First-principles data

compound & functional & remark & segregation energy, E$_{seg}$, with respect to the most stable bulk site in Ru (negative for attraction) [eV] \\
\hline
B diffusion along the (11-24)[1-100] symmetric tilt grain boundary in hcp Ru & PBEsol & the same calculation in r2SCAN missed its lab check & -2.52 \\